Computed values

Calculations on As1 Ge2 Hg2 P3 (C2) with r2SCAN yield a mean phonon frequency of 194 cm-1, a Debye temperature of the mean phonon frequency of 372 K, a widest phonon gap of 35 cm-1, a zero point energy of 36.0 meV/atom and an isochoric specific heat at 298 K of 0.254 J/(g K).

With r2SCAN, we obtain for B4 Cu1 O10 Y2 (P2$_1$/c) a mean phonon frequency (Y) of 196 cm-1, a mean phonon frequency (Cu) of 216 cm-1, a mean phonon frequency (B) of 817 cm-1 and a mean phonon frequency (O) of 549 cm-1.